First-principles data

At the DFT (r2SCAN) level, BiAgK2 (Cmcm) shows a net magnetization of 0.00 μ_B/atom.